Simulation summary

1. Sr4Re7O28Cl (P1): DFT-r2SCAN mass density 4.60 g cm⁻³, E_hull (compound itself excluded from the hull) 18 meV atom⁻¹, cohesive energy of the solid 5.72 eV per atom